crystal	symmetry	system	theory	result
WNiSi	P3m1	-	r²SCAN	density 12.15 g/cm³; cohesive energy 5.81 eV/atom; states at Fermi level 0.612 per eV per atom
Ca2AsI	R-3m	temperature: 300, doping: 19	scattering in proportion to the density of states in r2SCAN with spin-orbit coupling	Seebeck coefficient with 10¹⁹ electrons per cm³ at 300 K, with scattering in proportion to the density of states -256 μV/K; Seebeck coefficient with 10¹⁹ holes per cm³ at 300 K, with scattering in proportion to the density of states 193 μV/K